Calculated properties

According to DFT (r2SCAN), Mn$_3$Pd$_5$ (space group P4/mmm, #123) (ferromagnetic) has a volume of 15.1 Å³/atom.
According to PBEsol+DMFT, SrFeCr2O8 (space group P-3m1) (+2% uniaxial strain along [11-20]) has a maximum long-time d-shell magnetic moment in the paramagnetic phase of 4.581 μ_B and a largest unscreened (instantaneous) d-shell local moment of 4.630 μ_B.
According to DFT (r2SCAN), silicon dioxide (space group P2$_1$2$_1$2$_1$, #19) (+1% biaxial strain parallel to (001), zero out-of-plane strain) has an effective mass of electrons of 0.55 m_e. In experiments on SiO2 (amorphous), the electron mass is 0.5 m_e (film, tunnelling effective mass, thermally grown thin oxide, Fowler-Nordheim tunnelling).
According to rigid-ion Morse (force field), titanium orthosilicate (space group Pmmm, #47) has an arithmetic mean of the Voigt and Reuss shear moduli of 128.3 GPa, a polycrystalline Young's modulus (Hill) of 331.4 GPa, a polycrystalline Poisson's ratio ν (Hill average) of 0.291, a longitudinal acoustic velocity (polycrystalline average) of 10.28 km s⁻¹, an aggregate shear-wave velocity V$_S$ of 5.577 km s⁻¹ and a θ$_D$^el of 878.1 K.
According to DFT (LDA), Hg$_6$TeS$_5$ (space group P31m, #157) has an arithmetic mean of the Voigt and Reuss shear moduli of 12.22 GPa, a polycrystalline Young's modulus (Hill) of 34.52 GPa, an elastic stiffness coefficient c$_{11}$ of 82.73 GPa, an elastic stiffness coefficient c$_{33}$ of 94.38 GPa, an elastic stiffness coefficient c$_{44}$ of 10.84 GPa and a polycrystalline Poisson's ratio ν (Hill average) of 0.413.
At the DFT (PBEsol) level, SiSn (space group P-4m2, #115) shows a computed band-gap energy of 0.00 eV.
According to GFN1-xTB (tight binding), SnZr3S4Se4 (space group P3m1) (remark: doubtful: it relaxed to a cell whose proportions differ from the given one's by over 8%) has an elastic stiffness coefficient c$_{33}$ of 56.54 GPa, an elastic stiffness coefficient c$_{44}$ of 6.37 GPa and a polycrystalline Poisson's ratio ν (Hill average) of 0.349.
According to DFT (LDA), Ag3RuF7 (space group Cm) (remark: doubtful: it includes the strain energy of another functional's geometry) has a formation enthalpy of -1.39 eV/atom.
At the SevenNet-l3i5 (machine-learned potential) level, FePt$_3$Ni$_8$ (space group P2/m, #10) shows an arithmetic mean of the Voigt and Reuss shear moduli of 76.69 GPa, a polycrystalline Young's modulus (Hill) of 204.5 GPa, a polycrystalline Poisson's ratio ν (Hill average) of 0.333, a longitudinal acoustic velocity (polycrystalline average) of 4.918 km s⁻¹, an aggregate shear-wave velocity V$_S$ of 2.460 km s⁻¹ and a θ$_D$^el of 357.6 K.
According to DFT (PBEsol), LaErCu2Si2 (space group P-3m1) has a volume of 19.1 Å³/atom.
According to DFT (r2SCAN), bismuth phosphide (space group R3m, #160) (under 0.5 GPa) has a volume of 25.8 Å³/atom.
According to MACE-MPA-0 (machine-learned potential), Sn$_8$S$_5$SeTe$_2$ (space group P2/m, #10) (remark: without LO-TO splitting) has an ω$_{max}$(Γ) of 213 cm⁻¹.
According to DFT (PBEsol), CrCo$_6$Sn (space group P4/mmm, #123) (remark: doubtful) has a volume of 11.3 Å³/atom.
According to PBEsol+DMFT, IrNi7 (space group Fm-3m) (+3% uniaxial strain along [001], other dimensions held) has a computed band-gap energy of 0.00 eV.
At the vdW-DF-C09 level, Ba$_3$SSe$_2$ (space group Immm, #71) (shear strain of +4.5% between the [001] and [100] directions) shows a harmonic average of the effective mass of holes over crystal directions of 0.477 m_e.
At the PBE0 level, Ba$_2$FeH$_6$ (space group Fm-3m, #225) shows a computed E$_g$^dir of 3.934 eV and an optical transition energy (median) of 9.745 eV.
At the PET-OMAD-S+D3(BJ) (machine-learned potential) level, Rb3Cl2Br (space group P-3m1) shows an elastic stiffness coefficient c$_{44}$ of 15.64 GPa, a polycrystalline Poisson's ratio ν (Hill average) of 0.297, a longitudinal acoustic velocity (polycrystalline average) of 3.013 km s⁻¹, an aggregate shear-wave velocity V$_S$ of 1.618 km s⁻¹ and a θ$_D$^el of 165.1 K.
At the SevenNet-l3i5 (machine-learned potential) level, mercury(I) fluoride (space group Fm-3m, #225) (remark: doubtful: it includes the strain energy of another functional's geometry) shows a formation enthalpy of -0.91 eV/atom. As measured, Hg2F2 (I4/mmm) has a formation enthalpy of -485 kJ/mol, or -1.26 eV/atom (298 K).
According to PBEsol+D3(BJ), monoclinic Cu2GeS2Te2Zn (space group C2, monoclinic) ((001) plane strained biaxially by +2.4%) (remark: doubtful: the gap is so narrow that the bands may be crossed or inverted) has a computed band-gap energy of 0.02 eV.
According to hybrid DFT (HSE06), Hf$_2$Cr$_3$Si (space group P6$_3$/mmc, #194) (remark: doubtful: it includes the strain energy of another functional's geometry) has a formation enthalpy of 0.20 eV/atom.
At the MACE-MPA-0 (machine-learned potential) level, AlPbSb (space group P-3m1, #164) (remark: doubtful: it relaxed to a cell whose proportions differ from the given one's by over 8%) shows a bulk elastic modulus of 41 GPa.
According to MACE-MPA-0 (machine-learned potential), Ir$_3$GaGe$_2$ (space group P6/mmm, #191) has an elastic stiffness coefficient c$_{44}$ of 48.19 GPa, a polycrystalline Poisson's ratio ν (Hill average) of 0.330, a longitudinal acoustic velocity (polycrystalline average) of 4.713 km s⁻¹, an aggregate shear-wave velocity V$_S$ of 2.376 km s⁻¹ and a θ$_D$^el of 307.8 K.
At the SCAN level, AgAlGeO$_4$ (space group I-4, #82) ((001) biaxial strain, ε = -1.2%) shows a harmonic average of the effective mass of holes over crystal directions of 3.424 m_e.
According to DFT (r2SCAN), half-Heusler VCoSb (parallel spin alignment) has a volume of 16.4 Å³/atom.
At the hybrid DFT (HSE06) level, Y5ScSb6 (space group C2/m) (+1.5% biaxial strain in the (001) plane) shows an electronic DOS in a window of about ±0.4 eV centered on the Fermi energy of 0.105 states/eV per atom.
At the HSE06+D3 level, calcium astatide (space group P-3m1, #164) ((0001) biaxial strain, ε = +1%) shows a lattice strain perpendicular to the (0001) planes of -0.829 %.
At the DFT (r2SCAN) level, Zr$_3$TiSb$_4$ (space group P-3m1, #164) shows a D$_{calc}$ of 6.946 g cm⁻³, a mean NN distance of 2.859 Å, a unit cell dimension a of 4.083 Å and a c of 26.78 Å.
At the PET-OMAD-S (machine-learned potential) level, TaTiSi$_3$C$_5$ (space group Cm, #8) (uniaxial strain ∥ [001]: -2%) shows a volume of 11.5 Å³/atom.
According to DFT (r2SCAN), La$_2$Ru$_3$CoGa$_4$ (space group P-4m2, #115) has an elastic stiffness coefficient c$_{33}$ of 142.9 GPa, an elastic stiffness coefficient c$_{44}$ of 16.39 GPa, a polycrystalline Poisson's ratio ν (Hill average) of 0.377, a longitudinal acoustic velocity (polycrystalline average) of 4.255 km s⁻¹, an aggregate shear-wave velocity V$_S$ of 1.890 km s⁻¹ and a θ$_D$^el of 240.4 K.
At the LAK level, NbCr$_4$Mo$_2$ (space group R-3m, #166) shows an electronic DOS in a window of about ±0.2 eV centered on the Fermi energy of 0.556 states/eV per atom.
According to SevenNet-l3i5 (machine-learned potential), ZnPd$_2$In (space group Fm-3m, #225) has a volume of 16.4 Å³/atom.
According to DFT (r2SCAN), KInC$_2$O$_6$ (space group R-3, #148) has an optical transition energy (median) of 11.88 eV.